one-shot HSE06 on r2SCAN+rVV10 orbitals and geometries run on a free-standing (0001) film of 4 cation layers cut from hexagonal (P-3m1) La2O3, indexed on a 3.9 × 3.9 × 6.1 Å cell, bare (remark: not checked against measurements) finished: surface energy per unit area (mean of both faces) = 0.72 J/m^2, energy relative to the bulk hexagonal (P-3m1) phase = 301.1 meV per cation